Calculated properties

Compound; Case; Functional; Remark; Energy barrier relative to the adsorbed reactants [eV]; E(TS) − E(separated reactants) [eV]; Reverse barrier from the adsorbed products [eV]; Overall barrier Eb (biggest climb from any state to a downstream state, up to and including desorption) [eV]
SiO2(101) (α-cristobalite, 4.9 single silanols/nm²); reaction O-H* + SnMe4 → O-SnMe3* + CH4 (first ligand exchange), calculated in a cell of 1.63 square nanometers; rev-vdW-DF2//r2SCAN+rVV10; r2SCAN+rVV10 missed its lab check on barriers; 1.05; 0.62; 1.98; 1.05